Within r2SCAN+U, Mn5BaO6 [P31m] is found to have a ρ_calc of 4.77 g/cc.